Within SCAN, TaZr2C2N [#156] is found to have a density of states within about 0.4 eV of the Fermi level of 0.266 states/eV per atom.
SnPd4Ba2Sb3 [#115] was studied in DFT-PBEsol, where its density of states within about 0.4 eV of the Fermi level equals 0.518 states/eV per atom.
Within DFT-r2SCAN, Gd substituting for La (site 1 of 2) in CaLa5S8 [I-4] (1 in 10) is found to have a density of states within about 0.4 eV of the Fermi level of 0.596 states/eV per atom, a spin polarisation near the Fermi level of -13.78 %, a net spin moment of the cell of 7.425 μB and a largest spin moment on one atom of 7.130 μB.
Gallium incorporated on the palladium sublattice (Ga_Pd) in δ-Al3Pd2 [#164] (1 in 12) was studied in DFT-r2SCAN, where its density of states within about 0.4 eV of the Fermi level equals 0.206 states/eV per atom.
Within WC, tin incorporated on the antimony sublattice (Sn_Sb) (site 3 of 3) in GaBPSb [#8] (1 in 6) is found to have a density of states within about 0.4 eV of the Fermi level of 0.105 states/eV per atom.
Beryllium incorporated on the aluminum sublattice (Be_Al) in AlTa2C MAX phase [#194] (12.5% Be) was studied in DFT-r2SCAN, where its density of states within about 0.4 eV of the Fermi level equals 0.290 states/eV per atom.
Germanium incorporated on the cobalt sublattice (Ge_Co) in CoTa2 [#140] (1 in 8) was studied in DFT-PBEsol, where its density of states within about 0.4 eV of the Fermi level equals 0.929 states/eV per atom.
Within DFT-PBEsol, silicon incorporated on the carbon sublattice (Si_C) (next to 3 Nb and 3 Ta) in Nb2Ta3Hf2C7 [#166] (4.76% Si) is found to have a density of states within about 0.4 eV of the Fermi level of 0.313 states/eV per atom.
Within rMS-RPBEl, boron incorporated on the cobalt sublattice (B_Co) in delafossite CoPdO2 (1 in 7) is found to have a density of states within about 0.4 eV of the Fermi level of 0.189 states/eV per atom.
Within DFT-PBEsol, tin incorporated on the silicon sublattice (Sn_Si) in monoclinic Pt3Si (1 in 8) is found to have a density of states within about 0.4 eV of the Fermi level of 0.342 states/eV per atom.
Within DFT-PBEsol, Mo4W8V [#166] is found to have a density of states within about 0.4 eV of the Fermi level of 0.496 states/eV per atom.
Within DFT (LDA), a neutral W vacancy (next to 6 Se) in NbW3S2Se6 [Imm2] (24-atom cell) is found to have a density of states within about 0.4 eV of the Fermi level of 0.467 states/eV per atom.